Calculated properties

crystal  case  theory  CQ(¹⁷O) [MHz]  integrated spin magnetization in the atom's Voronoi volume [electrons]
m-hafnium oxide  defect pair of Lu on the Hf site and Ta on the Hf site, charge +1, spin 1/2, about C1 symmetry, nucleus: O with 1 Ta at 1.91 Å, 1 Hf at 2.19 Å and 1 Lu at 2.20 Å, 2.85 Å from the atom with the most spin  r²SCAN on HSE06 geometries  0.88  0.036